Q: What does RPBE on r2SCAN geometries give for Ni on Ru's site at the coherent twin boundary on (10-12) in hexagonal ruthenium (space group P6_3/mmc, #194) (remark: not checked against measurements; the reference site may not be converged)?
A: The E_seg at the tighter in-plane site of the fault, negative for binding is -0.410 eV.